DFT results

According to r²SCAN, monoclinic Li2Ti3NbN6 (No. 12) has an elastic shear modulus of 172 GPa and a Young's modulus of 411 GPa.
At the r²SCAN level, a (021)-oriented orthorhombic Zr3SnC surface (No. 63) shows a surface energy γ of 1.89 J m⁻².
According to r²SCAN, hexagonal IrZn (No. 187) has a formation enthalpy of -0.22 eV/atom.
According to r²SCAN, BaTiOF4 (Pbcm) has a formation enthalpy of -3.91 eV/atom.
According to r2SCAN, for the best-conducting or the mean polarisation, tetragonal Nb5Ge3 (No. 140) (remark: above a zero of ε1 at 0.74 eV that is too damped to count) has a lowest plasmon energy for the most conductive or the average polarisation of 20.13 eV.
According to HSE06+D3, orthorhombic phosphorus oxybromide (POBr3) (No. 62) has a magnetic moment of 0.00 μB per atom.
According to Boltzmann equation in r2SCAN+rVV10, with S's mass set to 154.5, 1T-hafnium disulfide (No. 164) (temperature: 300, mass of: S, mass: 154.5) has a κl,avg (300 K, BTE, r2SCAN, mass of one element modified) of 9.41 W m⁻¹ K⁻¹, a maximum directional κL at 300 K from the r2SCAN phonon Boltzmann transport equation with one element's mass modified of 13.09 W m⁻¹ K⁻¹, a κ_lat along the lowest-conductivity axis (T = 300 K, BTE, r²SCAN, mass of one atomic species changed) of 2.06 W m⁻¹ K⁻¹, a κL,max/κL,min at 300 K (r²SCAN, BTE, mass of one element modified) of 6.36, an isotopically pure average lattice thermal conductivity at 300 K (r2SCAN, BTE, one element's mass changed) of 9.47 W m⁻¹ K⁻¹ and an average frequency-normalised phonon broadening at 300 K from Boltzmann transport in r2SCAN with a modified mass for one element of 1.20 %.
At the r2SCANh level, monoclinic HfSnO4 (No. 13) shows a formation enthalpy of -2.82 eV/atom.
At the r²SCAN level, monoclinic CaHf3N4 (No. 12) shows a volumetric mass density of 10.84 g cm⁻³, an E_hull (compound itself excluded from the hull) of 19 meV per atom, a cohesion energy of 6.90 eV/atom and a DOS(EF) of 0.20 per eV per atom.
According to r2SCAN, with a whole hole, X2-scandium oxyorthosilicate (element: O, hole: whole) has a first-inflection energy of the oxygen K absorption edge with a full 1s core hole of 531.7 eV, an energy of the first absorption maximum at the oxygen K edge in the full-core-hole (FCH) approximation of 533.5 eV, an absorption cross-section at the first O K-edge peak with a full core hole of 0.685 Mb and a photon energy of the most intense O 1s NEXAFS resonance with a full core hole of 537.6 eV.
At the AMSET without the carriers' screening of phonons (r2SCAN's bands fitted to HSE06's, with spin-orbit coupling) level, tetragonal BeCdGe2P4 (No. 82) shows a p-type carrier mobility at 600 K computed with AMSET of 120 cm2/V·s, a maximum p-type power factor at 600 K from AMSET of 43.1 μW/(cm K²), a Seebeck coefficient calculated with AMSET at 600 K and a hole concentration of 10¹⁹ cm⁻³ of 393 uV/K, a ZT_max (p-type, T = 600 K, κph assumed) of 1.21, an AMSET-calculated p-type mobility at 600 K along the axis with the second-highest mobility of 125 cm2/V·s and a Fröhlich scattering rate for holes in the pristine material at 600 K of 26.9 per ps.
At the r2SCAN+rVV10 level, a (013)-oriented orthorhombic Ca2Ni2Cu surface (No. 71) (no spin) shows an electron work function of 3.28 eV.
At the HSE06 level, tetragonal Cu2HgSiS4 (No. 121) shows a calculated minimum direct band gap of 1.59 eV and a calculated Eg^SOC of 1.58 eV.
According to HSE06, cubic AcAs (No. 225) has a calculated E_gap of 0.43 eV.
According to G0W0 with spin-orbit coupling, rhombohedral In6WO12 (No. 148) has a calculated E_gap of 3.76 eV.
According to HSE06, orthorhombic MgCrVO4 (No. 74) (remark: without scattering by spins) has a 300 K lattice thermal conductivity (LTC) along a from the Peierls–Boltzmann equation using HSE06 of 29.11 W m⁻¹ K⁻¹, a lattice contribution to the thermal conductivity along b at 300 K (Boltzmann transport, HSE06 hybrid functional) of 36.06 W m⁻¹ K⁻¹, a lattice thermal cond. κ_latt ∥ c (T = 300 K, HSE06, Boltzmann eq.) of 35.18 W m⁻¹ K⁻¹, a mean lattice contribution to the thermal conductivity at 300 K with all elements monoisotopic (Boltzmann equation, HSE06) of 33.80 W m⁻¹ K⁻¹ and a lattice thermal conductivity along the most conductive direction at 300 K from the Boltzmann transport equation with HSE06 of 36.06 W m⁻¹ K⁻¹.
According to r²SCAN, tetragonal CuCd2InS4 (No. 121) has a largest principal value of the r2SCAN BTE lattice thermal conductivity tensor at 300 K of 7.87 W m⁻¹ K⁻¹.
At the G0W0 with spin-orbit coupling level, BiInSe (Pnma) shows a calculated E_gap of 0.67 eV.
At the r²SCAN level, orthorhombic Ga4GeO7 (No. 31) shows a volume per atom of 14.4 Å3/atom.
According to r²SCAN, cubic Ca3Co4Ge4 (No. 217) has a volume per atom of 17.5 Å3/atom.
According to r²SCAN, sillenite-type Bi12GaO20 has a compression modulus of 60 GPa.
At the HSEsol level, tetragonal MgIn2SnAs4 (No. 121) shows a formation enthalpy of -0.36 eV/atom.
According to r²SCAN, cubic ScNi (No. 221) has a principal plasma energy ratio ħω_p,mid/ħω_p,max of 1, an integrated solar absorptance A_sol of an optically flat surface of 41 %, a visible light transmittance of a film 10 nm thick of 50 %, a Q_LSP (−ε′/ε″) at 250 nm of 0.33, a reflectance R at λ = 250 nm of 52 % and a ΔR between polarizations at 250 nm of 0 points.
At the r²SCAN level, rhombohedral Pd3Te2 (No. 155) shows a volumetric mass density of 8.86 g cm⁻³, a cohesion energy of 3.77 eV/atom and a DOS(EF) of 0.335 per eV per atom. In the lab, Pd3Te2 (Rh3Te2 type, Cmcm) shows a density of 9.87 g/cm³ (X-ray density, X-ray diffraction).